crystal & system & theory & remark & harmonic wavenumber (intensity-weighted mean) [cm-1] & harmonic wavenumber with D in place of H [cm-1] \\
\hline
bare Ru(0001) & band of the C-C stretch of CH bonded to two C and Ru (mixed with the bend of CH bonded to two C and Ru; the 2nd highest in wavenumber of 5 such; 2 modes per cell) at the reacting site after the step RuCp2 → Ru(C5H5)* + C5H5*, 1.0 nm² cell & r²SCAN+rVV10 & such values missed their lab check in r2SCAN+rVV10; the product may have lower forms & 1300 & 1245 \\